[r²SCAN] La8In2Al (C2/m): average volume of lanthanum atoms by Bader partitioning = 30.8 Å3, average volume of indium atoms by Bader partitioning = 40.5 Å3, average volume of aluminum atoms by Bader partitioning = 36.9 Å3